## titanium trialuminide (TiAl$_{3}$) [P6$_{3}$/mmc]
HSE06 results
remark: doubtful: it includes the strain energy of another functional's geometry
ΔE relative to I4/mmm: 87.80 meV per atom

## HfTi$_{2}$Hg$_{3}$ [P4/mmm]
r2SCAN results
mass per unit volume: 12.61 g/cc
mean NN distance: 2.904 angstrom
a-axis length: 3.355 angstrom
cell parameter along the c axis: 10.25 angstrom
average nearest-neighbor distance at the 14-coordinate Hg site: 3.118 angstrom

## B2 MgAg [Pm-3m]
PBEsol results
compression modulus: 72 GPa
measured: bulk modulus = 64.8 GPa (beta', single crystal, 350 K, from single-crystal elastic constants)

## ZrTa$_{5}$Pt$_{2}$ [P$\bar{4}$m2]
LDA results
mean density of states in a window of roughly ±0.2 eV centred on E$_{F}$: 0.742 states/eV per atom